Simulation summary

r2SCAN+U predicts that KCoO2 (I-42d) has a volumetric mass density of 3.65 g/cc and a decomposition energy ΔEd (compound minus competing phases) of 18 meV per atom. As measured, KCoO2 (tetragonal, P4/nmm) has a density of 3.65 g/cm³ (powder, directly measured, not X-ray density).

r2SCAN+U predicts that Li1 Mn1 O4 Ru1 (P3121, trigonal) (remark: the magnetic order is undecided) has a net spin moment of 0.29 Bohr magnetons per atom.